compound & space group & case & theory & remark & result \\
\hline
Co₃CrMg₂S₈ & R3̄m & Sn atom occupying a Co lattice site (SnCo), 1 out of 6 & DFT-LDA & not the ground state & M_tot per cell 5.001 Bohr magnetons; largest single-site spin moment (m_max) 2.726 Bohr magnetons \\
FeGe₄Pt₃Y₂ & P4̄m2 & neutral Y on the Pt site (YPt) (4-fold site), 30 atoms/cell & GGA-PBEsol & doubtful & M_tot per cell 3.269 Bohr magnetons \\
pyrite-type MgSe2 & Pa-3 & I substituting for Se, 1 in 16 & rSCAN & - & M_tot per cell 1 Bohr magnetons; largest single-site spin moment (m_max) 0.400 Bohr magnetons \\
r-boron nitride & R3m & O atom occupying a N lattice site (ON), 1 out of 32 & optB88-vdW & doubtful: the moment doesn't fit the electron count, so bands are partly filled on this k-mesh & M_tot per cell 0.667 Bohr magnetons; largest single-site spin moment (m_max) 0.039 Bohr magnetons \\